Calculated properties

At the r²SCAN ΔSCF on r²SCAN+rVV10 geometries level, an F atom (bonded to Mo; F-Mo 1.82 Å; one of 4 alike) of intact adsorbed MoF6 on amorphous Al₂O₃ with 7.2 F atoms/nm² (coverage 0.90 per nm²) (remark: not checked against measurements; one small patch, and a learned potential made the glass; the surface is metastable, as it has a lower form; at best metastable, as a reacted form is lower; less sure, as electrons probably drifted into a level that the hole pulls down) shows a core-level F 1s binding-energy shift (relative to F bonded to Mo in gaseous MoF6) of -0.05 eV and a final-state (screening) part of the F 1s shift (relative to F bonded to Mo in gaseous MoF6) of -1.38 eV.